DFT results

r2SCAN+rVV10 with HSE06 band edges run on Pbcn BiVO4(010) on P3221 SiO2(10-10) finished: valence band lineup (BiVO₄ measured from SiO₂) = 1.03 eV, conduction band lineup (BiVO₄ measured from SiO₂) = -3.28 eV
r2SCAN+rVV10 with HSE06 band edges run on film of P4₂/nmc HgI₂ (001) on C2/m Al₂O₃ (100) finished: valence band lineup (HgI₂ measured from Al₂O₃) = 1.65 eV, conduction band lineup (HgI₂ measured from Al₂O₃) = -3.22 eV
r2SCAN+rVV10 with HSE06 band edges run on Fm-3m NaBr(100) on Fd-3m Si(100) finished: valence band lineup (NaBr measured from Si) = -2.92 eV, conduction band lineup (NaBr measured from Si) = 1.30 eV
r2SCAN+rVV10 with HSE06 band edges run on film of Fm-3m LiCl (100) on R-3m MgCN₂ (01-12) finished: valence band lineup (LiCl measured from MgCN₂) = -1.50 eV, conduction band lineup (LiCl measured from MgCN₂) = 1.36 eV
r2SCAN+rVV10 with HSE06 band edges run on film of P6₃mc AlN (10-10) on F-43m ZnTe (100) finished: valence band lineup (AlN measured from ZnTe) = -2.04 eV, conduction band lineup (AlN measured from ZnTe) = 1.57 eV
r2SCAN+rVV10 with HSE06 band edges run on film of P4/nmm SnO (001) on P-1 HfZrO₄ (001) [baddeleyite (001)] finished: valence band lineup (SnO measured from HfZrO₄) = 3.12 eV, conduction band lineup (SnO measured from HfZrO₄) = -2.00 eV
r2SCAN+rVV10 with HSE06 band edges run on Fm-3m CaF2(110) on P4mm PbTiO3(100) finished: valence band lineup (CaF₂ measured from PbTiO₃) = -3.62 eV, conduction band lineup (CaF₂ measured from PbTiO₃) = 3.02 eV
r2SCAN+rVV10 with HSE06 band edges run on film of P6₃mc GaN (0001)A on Fm-3m HfO₂ (111), fit 2 finished: valence band lineup (GaN measured from HfO₂) = 1.23 eV, conduction band lineup (GaN measured from HfO₂) = -1.00 eV [experiment: the interface of GaN with HfO2: valence band offset 0.3 eV (in size), conduction band offset 0.9 eV (HfO2's edge is the higher, PEALD HfO2, XPS)]
r2SCAN+rVV10 with HSE06 band edges run on film of P6₃mc InN (11-20) on Pbam PbZrO₃ (001) finished: valence band lineup (InN measured from PbZrO₃) = 0.568 eV, conduction band lineup (InN measured from PbZrO₃) = -2.28 eV
r2SCAN+rVV10 with HSE06 band edges run on film of P-3m1 PtS₂ (0001) on P6₃mc CdS (10-10) finished: valence band lineup (PtS₂ measured from CdS) = 0.524 eV, conduction band lineup (PtS₂ measured from CdS) = -0.467 eV
r2SCAN+rVV10 with HSE06 band edges run on film of Fm-3m SrF₂ (110) on Pbam PbZrO₃ (100), fit 2 finished: valence band lineup (SrF₂ measured from PbZrO₃) = -4.04 eV, conduction band lineup (SrF₂ measured from PbZrO₃) = 1.50 eV
r2SCAN+rVV10 with HSE06 band edges run on film of Pnma CaTiO₃ (010) on I4₁/a SrWO₄ (001) finished: valence band lineup (CaTiO₃ measured from SrWO₄) = 1.53 eV, conduction band lineup (CaTiO₃ measured from SrWO₄) = -0.495 eV
r2SCAN+rVV10 with HSE06 band edges run on film of R-3c AlF₃ (0001) on R-3 ZnPtF₆ (01-12) finished: valence band lineup (AlF₃ measured from ZnPtF₆) = -2.35 eV, conduction band lineup (AlF₃ measured from ZnPtF₆) = 4.13 eV
r2SCAN+rVV10 with HSE06 band edges run on film of Fm-3m Na₂O (111) on Fm-3m BaO (100) finished: valence band lineup (Na₂O measured from BaO) = -0.135 eV, conduction band lineup (Na₂O measured from BaO) = 0.230 eV
r2SCAN+rVV10 with HSE06 band edges run on Fm-3m NaF(100) on Pnma MgB4(101) finished: valence band lineup (NaF measured from MgB₄) = -8.26 eV, conduction band lineup (NaF measured from MgB₄) = -0.0983 eV
r2SCAN+rVV10 with HSE06 band edges run on film of Fm-3m NaI (100) on P-42₁m AgYTe₂ (001) finished: valence band lineup (NaI measured from AgYTe₂) = -2.01 eV, conduction band lineup (NaI measured from AgYTe₂) = 1.02 eV